tetragonal Zn₄Pt₃Rh (space group No. 123) by r2SCAN → mean Bader atomic volume of rhodium 16.1 Å^3, mean Bader atomic volume of platinum 18.3 Å^3, mean Bader atomic volume of zinc 10.0 Å^3
tetragonal AlAu₄Cu₃ (space group No. 139) by r2SCAN → mean Bader atomic volume of copper 11.0 Å^3, mean Bader atomic volume of gold 19.8 Å^3, mean Bader atomic volume of aluminum 6.2 Å^3
V13Mn2 (space group P-1) by r2SCAN → mean Bader atomic volume of vanadium 12.5 Å^3, mean Bader atomic volume of manganese 15.3 Å^3
La2CuN2F2 (space group I4/mmm) by r2SCAN → mean Bader atomic volume of lanthanum 18.5 Å^3, mean Bader atomic volume of copper 13.9 Å^3, mean Bader atomic volume of nitrogen 12.8 Å^3, mean Bader atomic volume of fluorine 14.0 Å^3